r2SCAN on r2SCAN+rVV10 geometries gives a β-Ga₂O₃(2̄01) slab in vacuum (6 cation layers, bulk space group C2/m) (Miller indices referred to a 12.2 × 3.0 × 5.8 Å cell, under +2% biaxial strain, clean surfaces) (remark: not checked against measurements) a surface energy (mean of both faces, relative to the equally strained crystal) of 0.96 J/m2, an energy relative to the bulk β (C2/m) phase without strain of 250.6 meV per cation, an energy of the equally strained crystal that it was cut from relative to the bulk β (C2/m) phase without strain of 17.5 meV per cation and a magnitude of the difference between its faces' vacuum levels of 0.00 eV.

r2SCAN+rVV10 gives a freestanding (100)-oriented ZrO₂ thin film 6 cation layers thick, cut from the ferroelectric orthorhombic Pca2_1 phase (top and bottom surfaces each with 2 NH replacing oxygen per 26 Å² cell, polar direction c) (remark: not checked against measurements) a surface energy (mean of both faces, relative to the crystal and free NH3 and H2O at 0 K) of 3.14 J/m2, an energy relative to the bulk monoclinic (P21/c) phase and free NH3 and H2O at 0 K of 876.5 meV per cation, an energy of the crystal that it was cut from relative to the bulk monoclinic (P21/c) phase of 34.8 meV per cation and an energy change from the bare film (per O replaced by NH, taking up NH3 and giving off H2O, negative if favorable) of 1.107 eV.